Computed values

wurtzite AlN (space group #186), defect pair of oxygen at the nitrogen position and carbon at the nitrogen position, charge -1, spin 1/2, about Cs symmetry, nucleus: Al with 4 N at 1.86 to 1.91 Å, 3.11 Å from the atom with the most spin, mean of 2 alike
functional: hybrid DFT (HSE06)
remark: this charge is never the stable one
²⁷Al nuclear quadrupole coupling constant (NQCC): -3.37 MHz
EFG asymmetry (V_xx − V_yy)/V_zz: 0.59
atomic spin population (Voronoi partitioning): 0.011 electrons
atomic s spin population ρ_s (PAW sphere): 0.003 electrons
N_p↑ − N_p↓ in the atom's PAW sphere: 0.003 electrons
atomic d spin population ρ_d (PAW sphere): 0.001 electrons

alpha-Al2O3 (space group R-3c), Ga on Al's site next to Zr on Al's site, charge 0, spin 1/2, about C1 symmetry, nucleus: Al with 6 O at 1.80 to 2.00 Å, 3.25 Å from the atom with the most spin
functional: hybrid DFT (HSE06)
remark: this charge is never the stable one
²⁷Al nuclear quadrupole coupling constant (NQCC): -4.48 MHz
EFG asymmetry (V_xx − V_yy)/V_zz: 0.68
atomic spin population (Voronoi partitioning): 0.006 electrons
atomic s spin population ρ_s (PAW sphere): 0.002 electrons
N_p↑ − N_p↓ in the atom's PAW sphere: 0.001 electrons
atomic d spin population ρ_d (PAW sphere): 0.002 electrons

HfO2 (space group Pca21), Al on Hf's site next to Al on Hf's site, charge -1, spin 1/2, about C1 symmetry, nucleus: Al with 6 O at 1.86 to 2.03 Å, part of the defect, 1.86 Å from the atom with the most spin
functional: hybrid DFT (HSE06)
remark: this charge is never the stable one; the electron may be partly the host's own
²⁷Al nuclear quadrupole coupling constant (NQCC): -6.32 MHz
EFG asymmetry (V_xx − V_yy)/V_zz: 0.40
atomic spin population (Voronoi partitioning): -0.009 electrons
atomic s spin population ρ_s (PAW sphere): -0.004 electrons
N_p↑ − N_p↓ in the atom's PAW sphere: -0.005 electrons
atomic d spin population ρ_d (PAW sphere): -0.001 electrons

HfZrO4 (space group #7), defect pair of scandium at the hafnium position and aluminum at the hafnium position, polar orthorhombic phase, Hf and Zr in alternate (001) planes, charge -1, spin 1/2, about C1 symmetry, nucleus: Al with 6 O at 1.91 to 2.01 Å, part of the defect, 1.91 Å from the atom with the most spin
functional: PBEsol on HSE06 geometries
remark: this charge is never the stable one
²⁷Al nuclear quadrupole coupling constant (NQCC): -4.16 MHz
atomic spin population (Voronoi partitioning): -0.007 electrons